First-principles data

| Crystal | Case | Method | Remark | Result |
|---|---|---|---|---|
| clean W(110) | reaction HfCpCl3 → Hf(C5H5)Cl2* + Cl* (HfCpCl3 = trichloro(cyclopentadienyl)hafnium) at a full inhibitor layer of butanethiol (bound by BuSH → C4H9S* + ½ H2; 6.1 per nm²), less one molecule per cell,, supercell area 1.48 nm², p_gas = 10 Pa | transition-state theory on optB88-vdW//r2SCAN+rVV10 | not checked against measurements; from a constrained structure, not a true saddle; the inhibitors move aside, over an unknown barrier; the product can fall back, so it assumes a further step that takes 1 s; the reference layer relaxed to a lower form; the top may be a constrained point on the way into the layer; with estimated vibrations | log₁₀ of the net reaction rate per surface site (s⁻¹) at 150 °C, side reactions ignored -31.5; log₁₀ of the net reaction rate per surface site (s⁻¹) at 250 °C, side reactions ignored -28.3; log₁₀ of the net reaction rate per surface site (s⁻¹) at 350 °C, side reactions ignored -26.2 |
| clean Cu(111) | reaction [C5H7O2]* + CoCp(CO)2 → [C5H7O2]Co(C5H5)(CO)* + CO (CoCp(CO)2 = dicarbonyl(cyclopentadienyl)cobalt) at a full inhibitor layer of acetylacetone (enol) (bound by Hacac → C5H7O2* + ½ H2; 2.7 per nm²), supercell area 1.48 nm², p_gas = 10 Pa | transition-state theory on optB88-vdW//r2SCAN+rVV10 | not checked against measurements; a higher saddle may lie on the way; no saddle was found; the products lie above the transition state; with estimated vibrations | log₁₀ of the net reaction rate per surface site (s⁻¹) at 150 °C, side reactions ignored -17.5; log₁₀ of the net reaction rate per surface site (s⁻¹) at 250 °C, side reactions ignored -13.8; log₁₀ of the net reaction rate per surface site (s⁻¹) at 350 °C, side reactions ignored -11.3 |
| (-111) facet of monoclinic HfO2 bearing 2.3 terminal and 2.3 bridging hydroxyl (OH) groups per square nanometer | reaction MoO2Cl2 → MoO2Cl* + Cl* at a full inhibitor layer of butanethiol (bound by BuSH + OH* → C4H9S* + H2O; 3.8 per nm²), less one molecule per cell,, supercell area 1.31 nm², p_gas = 10 Pa | transition-state theory on rev-vdW-DF2//r2SCAN+rVV10 | not checked against measurements; in the adsorbed product the ligand only bridges to the surface; the product can fall back, so it assumes a further step that takes 1 s; with estimated vibrations | log₁₀ of the net reaction rate per surface site (s⁻¹) at 250 °C, side reactions ignored -1.1; log₁₀ of the net reaction rate per surface site (s⁻¹) at 400 °C, side reactions ignored -2.6; log₁₀ of the net reaction rate per surface site (s⁻¹) at 550 °C, side reactions ignored -4.5 |
| clean (100) surface of TiN | reaction RuCpEt(CO)2 → Ru(C5H5)Et(CO)* + CO* (RuCpEt(CO)2 = dicarbonyl(cyclopentadienyl)(ethyl)ruthenium) at a full inhibitor layer of acetic acid (bound by AcOH → C2H3O2* + ½ H2; 5.6 per nm²), less one molecule per cell,, supercell area 1.78 nm², p_gas = 10 Pa | transition-state theory on optB88-vdW//r2SCAN+rVV10 | not checked against measurements; the product can fall back, so it assumes a further step that takes 1 s; with estimated vibrations | log₁₀ of the net reaction rate per surface site (s⁻¹) at 150 °C, side reactions ignored -21.9; log₁₀ of the net reaction rate per surface site (s⁻¹) at 250 °C, side reactions ignored -19.9; log₁₀ of the net reaction rate per surface site (s⁻¹) at 350 °C, side reactions ignored -19.3 |
| clean Ru(0001) | reaction MoO2(acac)2 → C10H13MoO6* + H* (by C-H scission; MoO2(acac)2 = bis(acetylacetonato)dioxomolybdenum), supercell area 1.57 nm², p_gas = 10 Pa | transition-state theory on optB88-vdW//r2SCAN+rVV10 | r2SCAN+rVV10 missed its lab check on sticking probabilities; a bond of the adsorbed molecule is much longer than in the gas; a structure isn't fully relaxed | log₁₀ of the net reaction rate per surface site (s⁻¹) at 150 °C, side reactions ignored 4.2; log₁₀ of the net reaction rate per surface site (s⁻¹) at 250 °C, side reactions ignored 4.1; log₁₀ of the net reaction rate per surface site (s⁻¹) at 350 °C, side reactions ignored 4.1; log₁₀ of the net reaction rate per surface site (s⁻¹) at 450 °C, side reactions ignored 4.0 |
| amorphous SiO2 with 4.1 OH per nm² | reaction [C2H3O2]* + CoCp(CO)2 → [C2H3O2]Co(C5H5)(CO)* + CO (CoCp(CO)2 = dicarbonyl(cyclopentadienyl)cobalt) at a full inhibitor layer of acetic acid (bound by AcOH + OH* → C2H3O2* + H2O; 3.4 per nm²), 1.45 nm² cell, gas at 10 Pa | transition-state theory on optB88-vdW//r2SCAN+rVV10 | not checked against measurements; an unconfirmed saddle; one patch of a glass that a learned potential made; the slab has a lower form; with estimated vibrations | log₁₀ of the net reaction rate per surface site (s⁻¹) at 150 °C, side reactions ignored -14.7; log₁₀ of the net reaction rate per surface site (s⁻¹) at 250 °C, side reactions ignored -11.6; log₁₀ of the net reaction rate per surface site (s⁻¹) at 350 °C, side reactions ignored -9.6 |
| bare Pt(111) | reaction Ru(tmm)(CO)3 → Ru(tmm)(CO)3* (between the inhibitors; Ru(tmm)(CO)3 = tricarbonyl(trimethylenemethane)ruthenium) at a full inhibitor layer of pyridine (bound by pyridine → C5H4N* + ½ H2; 4.2 per nm²), less one molecule per cell,, 1.67 nm² cell, gas at 10 Pa | transition-state theory on r2SCAN+rVV10 | not checked against measurements; from a constrained structure, not a true saddle; the inhibitors move aside, over an unknown barrier; the top may be a constrained point on the way into the layer; with estimated vibrations | log₁₀ of the net reaction rate per surface site (s⁻¹) at 150 °C, side reactions ignored -2.4; log₁₀ of the net reaction rate per surface site (s⁻¹) at 250 °C, side reactions ignored -2.3; log₁₀ of the net reaction rate per surface site (s⁻¹) at 350 °C, side reactions ignored -2.1 |
| bare Mo(110) | reaction Ru(tmm)(CO)3 → Ru(tmm)(CO)2* + CO* (Ru(tmm)(CO)3 = tricarbonyl(trimethylenemethane)ruthenium) at a full inhibitor layer of bis(dimethylamino)dimethylsilane (bound by SiMe2(NMe2)2 → SiC6H17N2* + ½ H2; 2.0 per nm²), 1.54 nm² cell, gas at 10 Pa | transition-state theory on optB88-vdW//r2SCAN+rVV10 | not checked against measurements; from a constrained structure, not a true saddle; the inhibitors move aside, over an unknown barrier; the rate leaves out the wait in a deeper state, so may be far too fast; the top may be a constrained point on the way into the layer; with estimated vibrations | log₁₀ of the net reaction rate per surface site (s⁻¹) at 250 °C, side reactions ignored 2.5; log₁₀ of the net reaction rate per surface site (s⁻¹) at 350 °C, side reactions ignored 1.7 |